Calculated properties

formula	system	functional	remark	segregation energy at the most stable site, relative to a substitutional site in bulk Cu (negative = favorable segregation) [eV]
Co at the Σ13 symmetric tilt grain boundary of fcc Cu with boundary plane (431) and tilt axis [-111]	one solute atom per 0.98 nm²	r2SCAN	this method missed its lab check	-0.05